{"compound": "TaNbSn2S4Se4", "space_group": "P-1", "method": "r2SCAN+SOC", "average DOS within approximately ±0.4 eV of the Fermi level [states/eV per atom]": 0.342}
{"compound": "FeCo₄Sb₄", "space_group": "I4/m", "method": "r²SCAN", "average DOS within approximately ±0.4 eV of the Fermi level [states/eV per atom]": 0.587, "spin polarization ratio near the Fermi energy [%]": -19.07, "highest spin magnetic moment among all atomic sites [μ_B]": 3.000}
{"compound": "RuPt₁₂Pd₃", "space_group": "P4/mmm", "method": "HSE06", "average DOS within approximately ±0.4 eV of the Fermi level [states/eV per atom]": 1.081}
{"compound": "LaMn₂Al₂C", "space_group": "P4/mmm", "system": "neutral vacancy on the Mn sublattice (V_Mn), 24-atom supercell", "method": "HSE06", "average DOS within approximately ±0.4 eV of the Fermi level [states/eV per atom]": 0.337, "spin polarization ratio near the Fermi energy [%]": -0.59, "total magnetization of the cell [μ_B]": 17.39, "highest spin magnetic moment among all atomic sites [μ_B]": 3.310}
{"compound": "ZrPd12Bi3", "space_group": "P4/mmm", "system": "neutral O interstitial, 32-atom cell", "method": "r2SCAN+D3(BJ)-ATM", "average DOS within approximately ±0.4 eV of the Fermi level [states/eV per atom]": 0.475}
{"compound": "TiAl₇", "space_group": "C2/m", "system": "neutral vacancy on the Al sublattice (V_Al) (site 2 of 4), 32-atom supercell", "method": "r²SCAN", "average DOS within approximately ±0.4 eV of the Fermi level [states/eV per atom]": 0.476}
{"compound": "TiNi2Si2", "space_group": "I4/mmm", "system": "Al substituting for Si, 5.56% Al", "method": "r²SCAN", "average DOS within approximately ±0.4 eV of the Fermi level [states/eV per atom]": 0.661}
{"compound": "PtPbAsO6", "space_group": "P312", "system": "neutral O vacancy, 27-atom cell", "method": "HSE06", "remark": "doubtful: a missing or small moment may come from starting with too little spin, or none", "average DOS within approximately ±0.4 eV of the Fermi level [states/eV per atom]": 0.180}
{"compound": "V15Ru", "space_group": "Pm-3m", "system": "neutral V vacancy (site 4 of 4), 32-atom cell", "method": "HISS", "average DOS within approximately ±0.4 eV of the Fermi level [states/eV per atom]": 0.967}
{"compound": "MnCu₄ZnAl₂", "space_group": "P4/mmm", "method": "PBEsol", "average DOS within approximately ±0.4 eV of the Fermi level [states/eV per atom]": 0.380, "spin polarization ratio near the Fermi energy [%]": -18.85, "highest spin magnetic moment among all atomic sites [μ_B]": 3.141}
{"compound": "ordered Sn₀.₀₆₂₅Ge₀.₆₈₇₅Si₀.₂₅", "space_group": "P1", "method": "GFN1-xTB (tight binding)", "average DOS within approximately ±0.4 eV of the Fermi level [states/eV per atom]": 0.098}
{"compound": "L12 Pt3In", "space_group": "Pm-3m", "system": "Al substituting for Pt, 1 in 24", "method": "PBEsol", "average DOS within approximately ±0.4 eV of the Fermi level [states/eV per atom]": 0.551}